Computed values

crystal & case & functional & remark & result \\
\hline
aqueous cleavage of the Si-N bond of Si(NHSiH3)2F-NHSiH3 (a cluster model of silicon nitride) by H2O2 (keeping its O-O bond) & 1 M etchant, 3 more waters treated explicitly, associative channel & r2SCAN-D4/SMD//B3LYP-D4 & this method missed its lab check & Gibbs free energy of the reactant complex relative to the separated reactants at 25 °C 25.9 kJ/mol; ΔG of the first intermediate (adduct) vs. separated reactants at 25 °C 51.7 kJ/mol; G(INT2, adduct) − G(separated reactants) at 25 °C 21.1 kJ/mol; Gibbs free energy change for forming the third intermediate (adduct) from the isolated reactants at 25 °C 19.9 kJ/mol; G(TS3, Si-N breaking) − ΣG(isolated reactants) at 25 °C 34.8 kJ/mol; relative Gibbs energy of the post-reaction complex (25 °C, separated reactants as zero) -9.6 kJ/mol \\
the aqueous cleavage of the Si-O bond of Si(OH)3-OSi(OH)3 (a cluster model of SiO2) by OH⁻ & 1 further explicit water, etchant at 1 mol/L, associative path & DLPNO-CCSD(T)/CBS//B3LYP-D4 plus ωB97M-V/SMD solvation & this method missed its lab check; with so few waters the separated reactants lie too high, so the etchant seems too reactive & Gibbs free energy of the reactant complex relative to the separated reactants at 25 °C -52.3 kJ/mol; free energy of the Si–O bond-forming transition state TS1 relative to the isolated reactants at 25 °C 2.7 kJ/mol; G(adduct intermediate) − G(separated reactants) at 25 °C -33.1 kJ/mol; ΔG of TS2 vs. separated reactants (Si–O cleavage, 25 °C) -12.5 kJ/mol; relative Gibbs energy of the post-reaction complex (25 °C, separated reactants as zero) -40.1 kJ/mol \\